DFT results

r2SCAN+rVV10 predicts that the reaction aniline → NHPh* + H* (by N-H scission, on the surface's metal atoms) on Mo(110) with a (2×1) overlayer of 0.5 ML O in threefold hollow sites (1.12 nm² supercell) has a dTS(N–H) of the bond cleaved in the reaction of 1.40 angstrom, a lower bound for the imaginary normal-mode frequency of the first-order saddle point of 1408 1/cm and a zero-point correction to the TS energy referenced to the separated reactants of -0.13 eV.